* AgIn (space group P3m1), (11-20) surface, 4.7 Å film: DFT (LDA) work function 4.45 eV
* tetragonal AgGaS₂, neutral Ag vacancy defect, 32-atom supercell: SCAN (remark: doubtful: the moment doesn't fit the electron count, so bands are partly filled on this k-mesh) total spin magnetic moment of the cell 0.886 μB, highest spin moment of any atom 0.048 μB
* Sn₃S₂Se₄ (space group R3), freestanding sheet, 1-layer slab: PBE+D3(BJ) E_form -0.33 eV per atom
* MgCdSe₂(112̄0) surface (space group R3m), film 10.8 angstroms in thickness: PBE+D3(BJ) CBM depth below vacuum 4.04 eV